DFT results

Within DFT-r2SCAN, BaNb2Xe5F22 (Fmmm) is found to have a ΔH_f of -2.10 eV per atom.